TaSnS$_2$Se$_2$, sheet; MS2; density of states N(E) averaged over approximately E$_F$ ± 0.2 eV 0.410 states/eV per atom
cubic CaVO$_3$; r2SCAN; density of states N(E) averaged over approximately E$_F$ ± 0.2 eV 0.290 states/eV per atom; degree of spin polarisation around E$_F$ 75.30 %; maximum spin magnetic moment on a single atom 0.954 μ_B
TaFeGe [P$\bar{6}$2m]; PBE+rVV10L; density of states N(E) averaged over approximately E$_F$ ± 0.2 eV 0.766 states/eV per atom; degree of spin polarisation around E$_F$ -4.28 %; maximum spin magnetic moment on a single atom 0.146 μ_B
3R-TaS$_2$, under 0.5 GPa pressure; rev-vdW-DF2; density of states N(E) averaged over approximately E$_F$ ± 0.2 eV 0.776 states/eV per atom; mean carrier speed at the Fermi energy 2.633 10⁵ m/s